[PET-MAD-S 1.6 (machine-learned potential)] Zr₃NbCu₂ (P4/mmm, #123), W_Nb center, 1 in 4: ΔE_sub = 0.13 eV
[OFR2] Nb₅BSi₃ (P6₃/mcm, #193), Al_B center, 1 in 4 (remark: doubtful: it includes the strain energy of another functional's geometry): ΔE_sub = 2.34 eV
[DFT (r2SCAN)] Ru₂IrCo₃ (Amm2, #38), Ag_Ru center (site 1 of 2), 1 in 12: ΔE_sub = 1.11 eV
[DFT-PBEsol] Cd₂Hg₂ZnS₅ (F222, #22), Li_Hg center, 1 in 6: ΔE_sub = -0.87 eV
[DFT (r2SCAN)] ordered PbSe₀.₆₂₅Te₀.₃₇₅ (C2/m, #12), S_Te center (site 1 of 2), 1 in 9: ΔE_sub = -0.21 eV
[DFT (r2SCAN)] TiPdGe (P-62m), Ag substituting for Ge (next to 6 Pd and 3 Ti), 1 in 9: ΔE_sub = 2.13 eV
[hybrid DFT (HSE06)] sillimanite (Al₂SiO₅), Cr_Al center (6-fold site), 1 in 8: ΔE_sub = 2.06 eV
[DFT-PBEsol] jimboite (Mn₃B₂O₆), Se_O center (site 1 of 2), 1 in 24 (remark: not the ground state): ΔE_sub = 4.84 eV
[MACE-MPA-0 (machine-learned potential)] zinc metagermanate (ZnGeO₃) (Pnma, #62), Sn_Zn center, 1 in 8: ΔE_sub = 0.85 eV
[DFT (r2SCAN)] tetragonal strontium hafnate, Lu_Sr center, 1 in 6 (remark: doubtful: the cell's symmetry or starting geometry may have kept it from a lower structure): ΔE_sub = 2.61 eV
[r²SCAN+SOC] WMn2Si (Fm-3m), Mo substituting for W, 1 in 8 (remark: doubtful: it includes the strain energy of another functional's geometry): ΔE_sub = -0.01 eV
[r²SCAN+rVV10] AuSb₄Te₇ (P3̄m1, #164), Sn_Sb center (site 2 of 2), 1 in 12: ΔE_sub = -0.25 eV